{"formula": "orthorhombic CdHg3SeTe3", "sg": "#38", "xc": "HSE06", "calculated HOMO-LUMO energy gap ΔE_HL [eV]": 0.120}
{"formula": "orthorhombic Pb3SnSe4", "sg": "#65", "case": "Au-on-Pb substitution (site 1 of 2), on 1 of 12 sublattice sites", "xc": "HSE06", "calculated HOMO-LUMO energy gap ΔE_HL [eV]": 0.000}
{"formula": "monoclinic In4Ga4As3Sb5", "sg": "#8", "case": "Se-on-Sb substitution (site 1 of 4), Se doping level: 20%", "xc": "HSE06", "calculated HOMO-LUMO energy gap ΔE_HL [eV]": 0.000}
{"formula": "triclinic CaGe2O5", "case": "W-on-Ge substitution (site 2 of 3), on 1 of 12 sublattice sites", "xc": "DD-r2SCANH", "calculated HOMO-LUMO energy gap ΔE_HL [eV]": 3.043, "cell spin magnetic moment [μB]": 2, "largest atomic spin magnetic moment [μB]": 1.063}
{"formula": "trigonal ScIn2N3", "sg": "#164", "case": "Ti-on-Sc substitution, on 1 of 4 sublattice sites", "xc": "r2SCAN0", "calculated HOMO-LUMO energy gap ΔE_HL [eV]": 2.289, "cell spin magnetic moment [μB]": 1, "largest atomic spin magnetic moment [μB]": 0.802}
{"formula": "orthorhombic Ag3AsSe4", "sg": "#31", "case": "Bi-on-As substitution, on 1 of 4 sublattice sites", "xc": "HISS", "calculated HOMO-LUMO energy gap ΔE_HL [eV]": 0.915}
{"formula": "monoclinic In6GaAs7", "sg": "#8", "case": "Sn-on-In substitution (site 6 of 6), on 1 of 18 sublattice sites", "xc": "HSE06", "calculated HOMO-LUMO energy gap ΔE_HL [eV]": 0.000}
{"formula": "triclinic Li2Sn2Se3", "sg": "#2", "xc": "vdW-DF-cx", "calculated HOMO-LUMO energy gap ΔE_HL [eV]": 0.000}
{"formula": "hexagonal RbMo3S3", "sg": "#176", "xc": "r2SCAN", "calculated HOMO-LUMO energy gap ΔE_HL [eV]": 0.000}
{"formula": "As2Se3", "sg": "C2/m", "case": "C substituting for As (3-fold site), 1 in 12", "xc": "PBEsol", "calculated HOMO-LUMO energy gap ΔE_HL [eV]": 0.000}
{"formula": "orthorhombic SnSi4", "sg": "#74", "case": "neutral Si-site vacancy (site 4 of 4), periodic cell with 50 atoms", "xc": "LDA", "calculated HOMO-LUMO energy gap ΔE_HL [eV]": 0.000}
{"formula": "orthorhombic MgCu2SiS4", "sg": "#31", "case": "Ir-on-Mg substitution, on 1 of 4 sublattice sites", "xc": "LDA", "calculated HOMO-LUMO energy gap ΔE_HL [eV]": 0.119}
{"formula": "orthorhombic SrV2O5", "sg": "#59", "xc": "HSE06", "calculated HOMO-LUMO energy gap ΔE_HL [eV]": 3.364, "largest atomic spin magnetic moment [μB]": 0.773}
{"formula": "TiMnCoSn", "sg": "F-43m", "case": "neutral Mn-on-Co antisite, 32-atom cell", "xc": "LDA", "remark": "doubtful: the moment doesn't fit the electron count, so bands are partly filled on this k-mesh", "calculated HOMO-LUMO energy gap ΔE_HL [eV]": 0.000}
{"formula": "monoclinic Ga6AlAs4Sb3", "sg": "#8", "case": "neutral As-site vacancy (site 3 of 4), periodic cell with 42 atoms", "xc": "HSE06", "calculated HOMO-LUMO energy gap ΔE_HL [eV]": 0.000}
{"formula": "monoclinic InAl5N3As3", "sg": "#8", "case": "Sb-on-As substitution (site 2 of 3), Sb doping level: 11.1%", "xc": "r2SCAN", "calculated HOMO-LUMO energy gap ΔE_HL [eV]": 0.000}
{"formula": "beta-arsenic(III) telluride", "case": "Si-on-As substitution, on 1 of 14 sublattice sites", "xc": "HSE06+D3(BJ)", "calculated HOMO-LUMO energy gap ΔE_HL [eV]": 0.000}
{"formula": "trigonal W2Mo2S5Te3", "sg": "#156", "case": "Ta-on-W substitution (next to 6 S), on 1 of 6 sublattice sites", "xc": "N12", "calculated HOMO-LUMO energy gap ΔE_HL [eV]": 0.000}
{"formula": "In2MnTeO8", "sg": "Cmmm", "case": "Pb substituting for In, 1 in 4", "xc": "PBEsol", "calculated HOMO-LUMO energy gap ΔE_HL [eV]": 0.000}
{"formula": "rock-salt tin monotelluride", "sg": "#225", "case": "W-on-Sn substitution, on 1 of 16 sublattice sites", "xc": "HSE06", "remark": "doubtful: the moment doesn't fit the electron count, so bands are partly filled on this k-mesh", "calculated HOMO-LUMO energy gap ΔE_HL [eV]": 0.000, "cell spin magnetic moment [μB]": 3.75, "largest atomic spin magnetic moment [μB]": 2.613}
{"formula": "orthorhombic CaAgBi", "sg": "#36", "xc": "HSE06", "calculated HOMO-LUMO energy gap ΔE_HL [eV]": 0.121}
{"formula": "hexagonal NaGeSb", "sg": "#186", "xc": "PBEsol", "calculated HOMO-LUMO energy gap ΔE_HL [eV]": 0.000}
{"formula": "monoclinic In3Al2As4Sb", "sg": "#5", "case": "Mg-on-Al substitution (next to 4 As), on 1 of 6 sublattice sites", "xc": "PBEsol", "calculated HOMO-LUMO energy gap ΔE_HL [eV]": 0.000}
{"formula": "Mo3Re2S7Te3", "sg": "Cm", "case": "neutral S-on-Re antisite (site 1 of 2), 30-atom cell", "xc": "HSE06", "calculated HOMO-LUMO energy gap ΔE_HL [eV]": 0.000}